DFT results

Crystal	Case	Functional	Remark	Result
gas-phase dissociation HfCl(NMe2)2⁺ → HfCl(NMe2) + NMe2⁺ (rearranged)	-	ωB97M-V//ωB97X-D3(BJ)	not checked against measurements; the spin-orbit correction may lower a closed shell slightly too much	D(0 K) 3.58 eV
bare hexagonal La2O3(0001)	O atom (bonded to C, and to 3 La of the surface) of intact adsorbed Mo(CO)6, coverage 0.83 per nm²	HSE06 ΔSCF on r²SCAN+rVV10 geometries	its lab check passed, but had no case like this; the substrate's O line converged slowly; a bond of the surface opens; a little less sure, as it converged slowly	O 1s core-level shift with respect to the substrate line 2.52 eV